Calculations on the 193Ir nuclear gamma resonance (NGR) spectrum of BaIr2BP (No. 107) with r2SCAN yield a quadrupole splitting (Ir) of 2.57 mm/s, a field gradient Vzz (Ir) of 15.2 ×10²¹ V/m² and a field gradient's asymmetry (Ir) of 0.80. Calculations on the 197Au nuclear gamma resonance (NGR) spectrum of PtCuAuZn (No. 47) with r2SCAN yield a quadrupole splitting (Au) of 2.27 mm/s, a field gradient Vzz (Au) of 20.6 ×10²¹ V/m² and a field gradient's asymmetry (Au) of 0.49. Calculations on the 193Ir nuclear gamma resonance (NGR) spectrum of Sr2MgIr2Ga (No. 72) with r2SCAN yield a quadrupole splitting (Ir) of -0.79 mm/s, a field gradient Vzz (Ir) of -4.49 ×10²¹ V/m² and a field gradient's asymmetry (Ir) of 0.96. With r2SCAN, we obtain for the 197Au nuclear gamma resonance (NGR) spectrum of AuGaO2 (No. 166) a quadrupole splitting (Au) of -1.82 mm/s, a field gradient Vzz (Au) of -17.1 ×10²¹ V/m² and a field gradient's asymmetry (Au) of 0.00.